Simulation summary

We ran r²SCAN on KAg3CdC6N6 (No. 149) and found that its me* is 0.57 m₀.